Simulation summary

formula & symmetry & method & remark & energy of mixing ΔE$_{mix}$ (reference states: In$_{2}$Si$_{2}$O$_{7}$ and Sc$_{2}$Si$_{2}$O$_{7}$, both in space group C2/m) [meV per atom] \\
\hline
InSc$_{3}$Si$_{4}$O$_{14}$ & C2 & HSEsol & doubtful: it includes the strain energy of another functional's geometry & 2.576 \\
ScInSi2O7 & C2 & GGA-PBE & doubtful: it includes the strain energy of another functional's geometry & 2.789 \\